Task: estimate the DFT-PBE result for v_Sb× in cubic AlSb (aluminum-rich, 32 atoms/cell) (remark: doubtful).
Answer: E_f 3.25 eV

Task: estimate the MACE-MPA-0+D3(BJ) (machine-learned potential) result for In_Te× (next to 3 Ga) in indium gallium telluride InGaTe₂ (P-6m2) (32-site supercell, all Δμ = 0 relative to the elemental phases).
Answer: E_f 1.52 eV

Task: estimate the DFT-PBEsol result for S_Cu× (next to 2 O) in Cu₈O₃S (P-42m) (24-site supercell, all Δμ = 0 relative to the elemental phases).
Answer: E_f 1.02 eV

Task: estimate the DFT-PBE result for v_N× (site 2 of 3) in Al₂Ga₂N₃P (Pmm2) (32-site supercell, all Δμ = 0 relative to the elemental phases) (remark: doubtful: it includes the strain energy of another functional's geometry).
Answer: E_f 3.70 eV

Q: What does PET-OMat-S+D3(BJ) (machine-learned potential) give for v_C× (site 3 of 3) in C₅GeSi₅Sn (Cm) (36-site supercell, all Δμ = 0 relative to the elemental phases)?
A: The E_f is 0.39 eV.

Q: What does TPSS give for Oᵢ× in C11b CuHf₂ (copper-rich, 27 atoms/cell) (remark: doubtful: it includes the strain energy of another functional's geometry)?
A: The E_f is -3.97 eV.

Task: estimate the CHGNet 0.3.0 (machine-learned potential) result for Siᵢ× in Si (R-3m) (referenced to the elemental phases, 32 atoms per supercell, biaxial ε_∥ = +1% in (111)).
Answer: E_f 1.86 eV

Q: What does DFT-PBEsol give for Cd_Pb× in lead cadmium telluride PbCdTe₂ (R-3m) (28-site supercell, all Δμ = 0 relative to the elemental phases)?
A: The E_f is 0.16 eV.